Crystal & Space group & Theory & Remark & Result \\
\hline
hexagonal UAl$_{3}$C$_{3}$ & P6$_{3}$/mmc & r2SCAN & - & C$_{11}$ 342 GPa; C$_{12}$ 90.7 GPa; C$_{13}$ 85.5 GPa; C$_{33}$ 324 GPa; C$_{44}$ 143 GPa \\
SnTe2 & P63mc & r2SCAN+rVV10 & - & computed band gap in the presence of spin-orbit coupling 0.00 eV \\
triclinic K$_{7}$(P$_{6}$O$_{18}$)(NO$_{3}$)·H$_{2}$O & P1 & r2SCAN & - & occupation n_3p per K atom 6.0; occupied K 3p band center relative to the valence band maximum -10.93 eV; occupation n_3p per P atom 1.2; occupied P 3p band center relative to the valence band maximum -5.47 eV; occupation n_2p per N atom 1.8; occupied N 2p band center relative to the valence band maximum -7.59 eV \\
Zr2PdCu2 & P4/mbm & r2SCAN & - & DOS at E$_{F}$ 0.83 per eV per atom \\
C10H16 & P-421c & HSE06 & - & computed E$_{gap}$ 6.53 eV \\
Ti6CrSb2 & P-62m & r2SCAN & - & cell volume per atom 17.8 A^3/atom \\
rhombohedral Ca$_{2}$Rh$_{3}$Au & R-3m & r2SCAN & metallic, and in good metals electrons carry most of the heat & bulk/shear modulus ratio 2.29; longitudinal sound velocity 4.68 km/s; transverse elastic wave velocity v$_{t}$ 2.46 km/s; v$_{m}$ 2.75 km/s; Debye characteristic temperature 310 K; amorphous limit of the lattice thermal conductivity 0.77 W m⁻¹ K⁻¹ \\
monoclinic CaLuAgS$_{3}$ & C2/m & r2SCAN & - & electron DOS mass m$_{de}$ 0.48 m₀; conduction-band effective DOS at 300 K 8.3e+18 per cm³; splitting between the lowest and second-lowest conduction bands 0.82 eV; hole mass 0.60 m₀; hole density-of-states effective mass 1.1 m₀; valence band effective density of states N$_{v}$ at 300 K 3e+19 per cm³ \\
orthorhombic Rb$_{2}$BeTiSe$_{4}$ & Fddd & r2SCAN+rVV10 & - & energy above the convex hull 0.0 meV/atom; cohesive energy E$_{c}$ 3.99 eV per atom; volumetric mass density 3.83 g/cm^3 \\
triclinic Zr(NH$_{3}$)F$_{4}$ & P-1 & r2SCAN+rVV10 & - & computed direct band gap 5.66 eV \\
Mn2VGe & Fm-3m & r2SCAN & - & free-carrier plasma frequency 2.78 eV; RMS Fermi velocity 4.15 ×10⁵ m/s; product of resistivity and mean free path 27.5 ×10⁻¹⁶ Ω m²; transport spin polarization 69 % \\
YMg2Ga3 & P-3m1 & r2SCAN & - & ratio of absorption cross-section to particle volume for a small sphere suspended in water at wavelengths of 400 to 700 nm 12 μm²/μm³; ratio of absorption cross-section to particle volume for a small sphere suspended in water at wavelengths of 700 to 1350 nm 3.8 μm²/μm³ \\